Calculated properties

LuMnSiO5 [C2/c]
functional: DFT-HSE06
computed VBM–CBM gap: 3.63 eV

K<sub>3</sub>Ni<sub>3</sub>GeTa<sub>3</sub>O<sub>17</sub> [P3m1, trigonal]
functional: DFT-HSE06
computed VBM–CBM gap: 2.06 eV

Mg4Si2O7(OH)2·H2O [Imm2]
functional: DFT-HSE06
computed VBM–CBM gap: 6.23 eV

Ba<sub>10</sub>Ni<sub>5</sub>O<sub>17</sub> [Immm, orthorhombic]
functional: DFT-r2SCAN
computed VBM–CBM gap: 0.00 eV